First-principles data

PBEsol+DMFT predicts that Hf2Pt2Co2ZnGa (space group P-4m2) (+1.5% uniaxial strain along [110]) has a largest lasting magnetic moment of any d shell in the paramagnetic regime of 0.899 Bohr magnetons, an instantaneous d-shell moment (maximum over sites) of 1.558 Bohr magnetons and a quasiparticle mass enhancement of 2.746.